DFT results

Q: What does LAK give for the (311) surface of antifluorite Mg2Ge (Fm-3m) (9.6 Å film) (remark: doubtful: it includes the strain energy of another functional's geometry)?
A: The γ_surf is 1.23 J/m2.

Q: What does r2SCAN meta-GGA give for a (110) slab of hawleyite (CdS) (12.4 Å film) (remark: doubtful: it includes the strain energy of another functional's geometry)?
A: The γ_surf is 0.46 J/m2.

Task: estimate the DFT (PBEsol) result for a (11-20)-oriented Hf2CN surface (R-3m) (6.4 Å film).
Answer: γ_surf 3.53 J/m2

Q: What does DFT (PBE) give for a (101)-oriented C16 NiZr2 surface (I4/mcm) (4.1 Å film)?
A: The γ_surf is 1.70 J/m2.

Task: estimate the EAM (force field) result for a (110)-oriented L10 AgAu surface (P4/mmm) (10.3 Å film).
Answer: γ_surf 1.04 J/m2

Task: estimate the DFT (PBEsol) result for a (110)-oriented β-CsCl surface (12.2 Å film).
Answer: γ_surf 0.20 J/m2

Q: What does DFT (PBEsol) give for a (11-20)-oriented AlCu surface (R-3m) (6.9 Å film)?
A: The γ_surf is 1.31 J/m2.

Task: estimate the SevenNet-l3i5 (machine-learned potential) result for a (0001)-oriented Cu3InO2 surface (R-3m) (16.2 Å film).
Answer: γ_surf 0.18 J/m2

Task: estimate the DFT-LDA result for the (0001) surface of CoNi3 (P63/mmc) (8.0 Å film) (remark: doubtful: it includes the strain energy of another functional's geometry).
Answer: γ_surf 2.49 J/m2

Q: What does PET-OMat-S (machine-learned potential) give for a (001)-oriented GeSb surface (Fm-3m) (11.4 Å film)?
A: The γ_surf is 0.25 J/m2.

Task: estimate the DFT (PBE) result for the (10-10) surface of TaN (P-62m) (15.1 Å film).
Answer: γ_surf 3.27 J/m2

Task: estimate the DFT-LDA result for the (11-20) surface of CoPt (R-3m) (6.6 Å film).
Answer: γ_surf 2.62 J/m2

Task: estimate the PET-OMAD-S (machine-learned potential) result for a (010)-oriented RhIr3 surface (C2/m) (4.1 Å film).
Answer: γ_surf 3.10 J/m2

Task: estimate the DFT (PBE) result for a (001)-oriented Mo2W surface (I4/mmm) (9.4 Å film) (remark: doubtful: it includes the strain energy of another functional's geometry).
Answer: γ_surf 3.15 J/m2

Q: What does MACE-MPA-0 (machine-learned potential) give for a (110)-oriented NbTiSi4 surface (F222) (6.2 Å film)?
A: The γ_surf is 2.28 J/m2.

Q: What does PET-OMat-S (machine-learned potential) give for a (100)-oriented D023-Ga3Zr surface (6.0 Å film)?
A: The γ_surf is 1.25 J/m2.

Task: estimate the DFT (PBE) result for a (010)-oriented Ni2PdCo surface (C2/m) (3.9 Å film).
Answer: γ_surf 1.97 J/m2

Q: What does vdW-DF-cx give for a (100)-oriented Al3AuLa surface (I4mm) (4.4 Å film) (remark: doubtful: it includes the strain energy of another functional's geometry)?
A: The γ_surf is 1.55 J/m2.

Q: What does DFT (PBEsol) give for a (100)-oriented Co2Ru surface (C2/m) (9.0 Å film)?
A: The γ_surf is 3.03 J/m2.

Q: What does PET-OMat-S (machine-learned potential) give for a (100)-oriented AlCuNi surface (I4mm) (4.4 Å film)?
A: The γ_surf is 1.96 J/m2.

Task: estimate the DFT (PBE) result for a (110) slab of tetrataenite (FeNi) (5.2 Å film) (remark: doubtful: it includes the strain energy of another functional's geometry).
Answer: γ_surf 2.61 J/m2

Q: What does DFT (PBEsol) give for a (010)-oriented CuRuBC surface (Amm2) (7.0 Å film)?
A: The γ_surf is 2.03 J/m2.

Task: estimate the DFT (PBEsol) result for a (110)-oriented TaBiO4 surface (I41/amd) (7.9 Å film).
Answer: γ_surf 0.64 J/m2

Task: estimate the DFT-LDA result for the (110) surface of zinc-blende HgSe (F-43m) (8.7 Å film) (remark: doubtful: it includes the strain energy of another functional's geometry).
Answer: γ_surf 0.30 J/m2

Task: estimate the PET-OMAD-S (machine-learned potential) result for a (100)-oriented Ga3As2P surface (I-4m2) (10.0 Å film).
Answer: γ_surf 0.71 J/m2

Q: What does DFT (PBEsol) give for the (100) surface of TiVO4 (I-4m2) (7.5 Å film) (remark: doubtful: it includes the strain energy of another functional's geometry)?
A: The γ_surf is 0.64 J/m2.

Q: What does DFT (PBEsol) give for a (110)-oriented InCuBaH6 surface (F-43m) (10.8 Å film)?
A: The γ_surf is 0.67 J/m2.

Q: What does vdW-DF-cx give for a (100)-oriented ordered Ba0.5Sr0.5Si2 surface (I-4m2) (9.0 Å film) (remark: doubtful: it includes the strain energy of another functional's geometry)?
A: The γ_surf is 1.02 J/m2.

Task: estimate the PET-OMat-S (machine-learned potential) result for the (10-11) surface of RhPd (R-3m) (4.7 Å film).
Answer: γ_surf 1.75 J/m2

Task: estimate the PBE+D3(BJ) result for a (100)-oriented ordered Ge0.5Si0.5O2 surface (Pmn21) (5.5 Å film) (remark: doubtful: it includes the strain energy of another functional's geometry).
Answer: γ_surf 1.30 J/m2

Task: estimate the MEAM (force field) result for the (10-11) surface of hcp Y (P63/mmc) (13.6 Å film).
Answer: γ_surf 1.73 J/m2

Task: estimate the vdW-DF2 result for a (11-20)-oriented Sc3C2F surface (P-3m1) (6.6 Å film) (remark: doubtful: it includes the strain energy of another functional's geometry).
Answer: γ_surf 2.01 J/m2